Computed values

r2SCAN+rVV10 run on C16H13N3O5S (No. 2) finished: mean electron mass = 8.60 m_e
r2SCAN+rVV10 run on BaCaMnSe3 (Cmcm) finished: mean electron mass = 0.59 m_e
HSE06 + spin-orbit coupling run on BiInTe (Pnma) finished: mean electron mass = 0.19 m_e
r2SCAN+rVV10 run on K2 Mn1 Po2 (No. 72) finished: mean electron mass = 0.30 m_e
r2SCAN+rVV10 run on Cl2 Cs2 I4 Pa1 (No. 12) finished: mean electron mass = 8.60 m_e
r2SCAN+rVV10 run on K2 Pt1 Te2 (No. 71) finished: mean electron mass = 0.42 m_e
r2SCAN+rVV10 run on C14H18CuMo4N10O13 (P-1) finished: mean electron mass = 12.00 m_e
r2SCAN meta-GGA run on Ba1 Np1 O6 Ta1 (No. 163) finished: mean electron mass = 5.80 m_e